crystal	system	theory	remark	ground-state partial charge on Co from Bader analysis [e]	QTAIM charge of Co in the presence of the core hole, including the hole's charge [e]	ground-state spin moment localized on Co [μ_B]	Co atomic spin moment (core-hole state) [μ_B]
Co(0001) (clean surface)	surface Co atom (bonded to 9 Co, and to Al of the adsorbate; 0.2 Å below the adsorbate-free surface's top heavy atom) beside intact adsorbed AlCl3, adsorbed at a surface density of 1.19 × 10¹⁴ per cm²	r2SCAN on r2SCAN+rVV10 geometries	at best metastable, as a reacted form is lower	-0.68	-0.70	1.51	0.34